First-principles data

Task: estimate the GGA-PBEsol result for 4H-Ag (P63/mmc) (started as P63/mmc) (remark: doubtful).
Answer: average electron speed at the Fermi level 13.63 10⁵ m/s